Simulation summary

crystal  symmetry  expt.  functional  formation enthalpy [eV per atom]
In2Te  P-3m1  In2Te (orthorhombic, Pnnm): formation enthalpy = -79.9 kJ/mol (298 K)  BEEF-vdW  -0.24